scalar-relativistic ωB97M-V gives a single gas-phase pair of neutral B and Kr atoms (pair energy minus the sum of the isolated-atom energies, lowest state found) (remark: not checked against measurements) an interaction energy (2.6 Å apart) of 0.168 eV, an interaction energy (2.8 Å apart) of 0.067 eV and an interaction energy (3 Å apart) of 0.015 eV. optB88-vdW//rev-vdW-DF2 predicts that CHNCH adsorbed on Ir(111) (remark: the same calculation in rev-vdW-DF2 missed its lab check) has a formation energy (against CH4(g), NH3(g) and H2(g)) of 2.85 eV. rev-vdW-DF2 gives the reaction Al(N(CH3)2)3Cl* → Al(N(CH3)2)2Cl* + N(CH3)2* on Al-terminated θ-CuAl2(001) (remark: this method puts whole depositions too far uphill) a reaction energy (each species adsorbed separately) of -0.09 eV. PBEsol ΔSCF on r2SCAN+rVV10 geometries predicts that an Al atom (bonded to H and N, and to 2 Ru of the surface) of intact adsorbed AlH3(NMe3) on pristine RuAl(110) (at a coverage of 1.00/nm²) (remark: not checked against measurements; partly dissociated, with a bond stretched by over 18%) has a core-level Al 2p3/2 binding-energy shift (relative to Al bonded to 3 H and N in gaseous AlH3(NMe3), after adding the adsorbate-free surface's work function) of -0.91 eV. harmonic transition-state theory on RPBE//rev-vdW-DF2 gives *SiClI₂ → *SiI₂ + *Cl on the Co/Si-terminated CoSi(100) facet a log10 of the forward rate constant in s⁻¹ (200 °C) of 6.6, a log10 of the forward rate constant in s⁻¹ (300 °C) of 7.6, a log10 of the forward rate constant in s⁻¹ (400 °C) of 8.4 and a log10 of the backward rate constant in s⁻¹ (300 °C, per site at unit coverages) of 7.2. PBEsol on HSE06 geometries gives a complex of a F substitutional on O and F at an interstitial site in monoclinic IGZO [P2/m] (Ga and Zn ordered in rows, charge +2, spin 1, on the O site with 2 Ga and 2 Zn at a mean 1.99 Å, about C1 symmetry, nucleus: Zn with 5 O at 1.96 to 2.13 Å, 5.05 Å from the atom with the most spin) (remark: the defect's images may have set the spin's place) a quadrupole coupling eQVzz/h of ⁶⁷Zn of -9.07 MHz and a net spin on the atom (in its Voronoi cell) of 0.022 electrons. DFT-PBEsol gives Rh_5 on clean distorted-cubic TaN(100) (remark: a soft, vacancy-free slab, unlike the real crystal; the same calculation in r2SCAN+rVV10 missed its lab check; reactions weren't searched for, so a lower one may exist) an energy of a form that breaks surface bonds, relative to the lowest intact form of -0.52 eV. r2SCAN+rVV10 predicts that N2H4 adsorbed on Ru(0001), with a full layer of H in fcc hollows (coverage 0.99 per nm², intact) has a deformation energy of the surface of 0.23 eV, a deformation energy of the adsorbate of 0.15 eV, an interaction energy of the deformed adsorbate and surface of -1.07 eV, a nonlocal dispersion term of the adsorption energy of -0.27 eV, a zero-point energy change on adsorption of 0.08 eV and a highest harmonic wavenumber of the adsorbate of 3513 cm-1. harmonic transition-state theory on RPBE//rev-vdW-DF2 predicts that the reaction TiF4* + SiCl3* → TiF3* + SiCl3F* on Si-terminated C49-TiSi2(021) (axes a < c < b) (remark: the surface itself rearranges; the saddle is only one stage's, and another may be higher; DFT didn't follow the whole path) has a log10 of the backward rate constant in s⁻¹ (300 °C, per site at unit coverages) of 3.5. LAK + Boltzmann transport with a constant mean free path predicts that tetragonal YPd₂Si₂ [I4/mmm] (r2SCAN-relaxed structure) (remark: not checked against measurements) has a transverse orbital magnetoresistance Δρ/ρ (averaged over three axes, with field times mean free path at 100 T nm) of 0.73 %, a transverse orbital magnetoresistance Δρ/ρ (averaged over three axes, with field times mean free path at 1000 T nm) of 23 %, a longitudinal orbital magnetoresistance Δρ/ρ (averaged over three axes, with field times mean free path at 100 T nm) of 0.30 % and a longitudinal orbital magnetoresistance Δρ/ρ (averaged over three axes, with field times mean free path at 1000 T nm) of 12 %. r2SCAN+rVV10//rev-vdW-DF2 predicts that Al(CH₃) on Al-terminated Al₃Ta(110) (remark: the same calculation in rev-vdW-DF2 missed its lab check) has a formation energy (against Al(s), CH4(g) and H2(g)) of 0.68 eV. r2SCAN+rVV10 gives vacancy-compensated La-doped Pca2₁ Hf₀.₅Zr₀.₅O₂, La on 6.25% of cation sites and vacancies on 1.56% of O sites ((111)-oriented film at 0% epitaxial strain, biaxial, one Hf₁₅Zr₁₅La₂O₆₃ special quasirandom structure, uniform switching in which polar layers become spacers and vice versa) (remark: not checked against measurements) an energy of the reversed state relative to the start, with the dopants left in place of 29.6 meV per formula unit, a spontaneous polarization (half the charge switched along c) of 46.5 μC/cm² and a spontaneous polarization (normal to the film) of 27.0 μC/cm². transition-state theory with Eckart tunneling on PW6B95-D3(BJ)//ωB97X-D3(BJ) gives the gas-phase protolysis Mo(CH2CHCH2)Cp(CO)2 + HCl → MoCpCl(CO)2 + CH3CHCH2 (remark: the same calculation in ωB97M-V missed its lab check on rates) a log10 of the rate constant in cm³ molecule⁻¹ s⁻¹ (100 °C, high-pressure limit) of -26.0, a log10 of the rate constant in cm³ molecule⁻¹ s⁻¹ (200 °C, high-pressure limit) of -23.3, a log10 of the rate constant in cm³ molecule⁻¹ s⁻¹ (300 °C, high-pressure limit) of -21.5 and a log10 of the rate constant in cm³ molecule⁻¹ s⁻¹ (400 °C, high-pressure limit) of -20.3. HSE06 ΔSCF on r2SCAN geometries gives Ta on Zr's site in monoclinic ZrO2 [P21/c] (charge +1, atom: Zr with 7 O at 2.05 to 2.25 Å, 3.9 Å from the defect) (remark: such values missed their lab check, which had only other elements) a core-level Zr 3d binding-energy shift (relative to the perfect crystal) of 0.26 eV. transition-state theory with Eckart tunneling on r2SCAN-D4//ωB97X-D3(BJ) gives the gas-phase reaction IrF₆ + HCOOH → Ir(HCOO)F₅ + HF (remark: the same calculation in ωB97M-V missed its lab check on rates; strong spin-orbit coupling is left out) a log10 of the rate constant in cm³ molecule⁻¹ s⁻¹ (100 °C, high-pressure limit) of -37.0, a log10 of the rate constant in cm³ molecule⁻¹ s⁻¹ (200 °C, high-pressure limit) of -31.8, a log10 of the rate constant in cm³ molecule⁻¹ s⁻¹ (300 °C, high-pressure limit) of -28.3 and a log10 of the rate constant in cm³ molecule⁻¹ s⁻¹ (400 °C, high-pressure limit) of -25.8. B2GP-PLYP-D3(BJ)//ωB97X-D3(BJ) predicts that the gas-phase dissociation SiEt(OMe) → SiEt + OCH3 (remark: not checked against measurements) has a bond dissociation energy at 0 K of 4.68 eV.